amorphous HfO2 with 6.7 OH/nm², reaction MoCl5 → MoCl4* + Cl* at a full inhibitor layer of ethanol (bound by EtOH + OH* → C2H5O* + H2O; 5.9 per nm²), less one molecule per cell,, A = 1.19 nm², P = 10 Pa / transition-state theory on optB88-vdW//r2SCAN+rVV10 (remark: not checked against measurements; its electronic state is in doubt; one patch of a glass that a learned potential made; with estimated vibrations) / log10 of the first-order rate constant for reaction of the adsorbed species, in s⁻¹, at 400 °C: -2.5
amorphous SiO2 with 4.1 OH per nm², reaction BuCCH → C6H10(HO)* (in which the surface's Si-O bond parts, with what it took from the surface in brackets; BuCCH = 1-hexyne), 1.45 nm² cell, gas at 10 Pa / transition-state theory on optB88-vdW//r2SCAN+rVV10 (remark: r2SCAN+rVV10 missed its lab check on sticking probabilities; one patch of a glass that a learned potential made; the slab has a lower form; with estimated vibrations) / log10 of the first-order rate constant for reaction of the adsorbed species, in s⁻¹, at 250 °C: -10.1
amorphous Si3N4 film surface with NH2 and NH site densities of 4.3 and 4.3 nm⁻², respectively, reaction [C2H3O2]* + RuCpEt(CO)2 → [C2H3O2]Ru(C5H5)Et(CO)* + CO (RuCpEt(CO)2 = dicarbonyl(cyclopentadienyl)(ethyl)ruthenium) at a full inhibitor layer of acetic acid (bound by AcOH + NH2* → C2H3O2* + NH3; 4.3 per nm²), less one molecule per cell,, A = 1.16 nm², P = 10 Pa / transition-state theory on optB88-vdW//r2SCAN+rVV10 (remark: not checked against measurements; an unconfirmed saddle; its edge-sharing tetrahedra may be unusually reactive; one patch of a glass that a learned potential made; the slab has a lower form; with estimated vibrations) / log10 of the first-order rate constant for reaction of the adsorbed species, in s⁻¹, at 250 °C: -12.9
amorphous Al2O3 with 7.2 OH/nm², reaction Hf(OtBu)4 → Hf(OtBu)3* + OtBu* (Hf(OtBu)4 = tetrakis(tert-butoxo)hafnium), A = 2.22 nm², P = 10 Pa / transition-state theory on rev-vdW-DF2//r2SCAN+rVV10 (remark: this method missed its lab check on sticking probabilities; includes a surface proton's move; one patch of a glass that a learned potential made; the saddle may be that of another motion; the slab has a lower form; with estimated vibrations) / log10 of the first-order rate constant for reaction of the adsorbed species, in s⁻¹, at 250 °C: 5.5
clean TiN(100) surface, reaction [C6H6N]* + Hf(NMe2)4 → NMe2* + [C6H6N]Hf(NMe2)3 (Hf(NMe2)4 = tetrakis(dimethylamido)hafnium) at a full inhibitor layer of aniline (bound by aniline → C6H6N* + ½ H2; 4.5 per nm²), A = 1.78 nm², P = 10 Pa / transition-state theory on rev-vdW-DF2//r2SCAN+rVV10 (remark: not checked against measurements; from a constrained structure, not a true saddle; its electronic state is in doubt; with estimated vibrations) / log10 of the first-order rate constant for reaction of the adsorbed species, in s⁻¹, at 250 °C: -34.9
pristine Ru(0001), reaction Ru(C6H6)(chd) → Ru(chd)* + C6H6* (Ru(C6H6)(chd) = (benzene)(1,3-cyclohexadiene)ruthenium) at a full inhibitor layer of butanethiol (bound by BuSH → C4H9S* + ½ H2; 5.7 per nm²), A = 1.57 nm², P = 10 Pa / transition-state theory on optB88-vdW//r2SCAN+rVV10 (remark: not checked against measurements; a surface atom is drawn up, over an unknown barrier; from a constrained structure, not a true saddle; the top may be a constrained point on the way into the layer; with estimated vibrations) / log10 of the first-order rate constant for reaction of the adsorbed species, in s⁻¹, at 250 °C: -54.3
Cl-capped silicon (100)-(2×1) surface, one Cl on each atom of the dimers, reaction PH2(tBu) → PH(tBu)* + H* (opening one of the surface's Si-Si bonds; PH2(tBu) = (tert-butyl)phosphine), A = 1.18 nm², P = 10 Pa / transition-state theory on HSE06-D3(BJ)//r2SCAN+rVV10 (remark: r2SCAN+rVV10 missed its lab check on sticking probabilities; with estimated vibrations) / log10 of the first-order rate constant for reaction of the adsorbed species, in s⁻¹, at 250 °C: -2.2
pristine W(110), reaction Zr(NMe2)4 → Zr(NMe2)3* + NMe2* (Zr(NMe2)4 = tetrakis(dimethylamido)zirconium) at a full inhibitor layer of acetic acid (bound by AcOH → C2H3O2* + ½ H2; 7.4 per nm²), less one molecule per cell,, A = 1.48 nm², P = 10 Pa / transition-state theory on rev-vdW-DF2//r2SCAN+rVV10 (remark: not checked against measurements; a higher saddle may lie on the way; from a constrained structure, not a true saddle; the inhibitors move aside, over an unknown barrier; with estimated vibrations) / log10 of the first-order rate constant for reaction of the adsorbed species, in s⁻¹, at 250 °C: -22.1
amorphous WO3 with 4.1 × 10¹⁴ OH/cm² (model of W native oxide), reaction H2 → H* + H*, A = 1.46 nm², P = 10 Pa / transition-state theory on ωB97M-V//r2SCAN+rVV10 (remark: r2SCAN+rVV10 missed its lab check on barriers; one patch of a glass that a learned potential made; with estimated vibrations) / log10 of the first-order rate constant for reaction of the adsorbed species, in s⁻¹, at 250 °C: -5.7